Simulation summary

Formula	Symmetry	System	Method	Remark	Result
Ti2SiC MAX phase	-	Si self-interstitial (Si_{i})	r2SCAN	sensitive to the k-mesh, with the framework broken	E_bind (single Si interstitial) -1.23 eV
intermetallic ScV2Al20	Fd-3m	-	r2SCAN, from the Fermi surface	-	average Drude plasma frequency 2.61 eV
Ti2VTe4	C2/m	-	r2SCAN	-	mass density 6.24 g/cm^3; E_compound − E_competing phases -15 meV/atom; cohesive energy per atom 4.11 eV/atom; density of states at the Fermi level 0.20 per eV per atom
barium indium chromium oxide (Ba3InCrO6)	R-3c	temperature: 1600	PET-OMat	-	maximum minus minimum axial CTE (300–1600 K, uMLIP MD) 4.1 10⁻⁶/K
intermetallic Nb4NiGa (221) surface	P4/mcc	spin polarization neglected	r2SCAN	-	surface energy 2.46 J/m²
iron platinum antimonide (FePtSb4)	P2/m	-	r2SCAN	-	bulk elastic modulus 92 GPa
calcium cobalt oxide (Ca2Co3O8)	R-3m	-	r2SCAN	-	modulus of elasticity in shear 61 GPa; elastic modulus (E) 160 GPa
CuAu-ordered Ga2AsP	P-4m2	gap: HSE06, wavelength: 589, thickness: 500	r2SCAN with independent particles and HSE06's gap, where absorption reaches 1 per μm	by direct transitions alone, 0.14 eV above the indirect gap	optical absorption edge taken at α = 1 μm⁻¹ 2.03 eV
La1 Mn1 O6 Sr1 Ta1	P21	-	r2SCAN	-	formation energy -3.18 eV/atom
Hg4Te3S	P-4m2	-	r2SCAN	-	calculated energy band gap 0.00 eV
ZrSi2-type LuGe2 (111) surface	-	-	r2SCAN	-	surface energy 0.88 J/m²
intermetallic PbSn7 (311) surface	P-43m	-	r2SCAN	-	surface energy 0.61 J/m²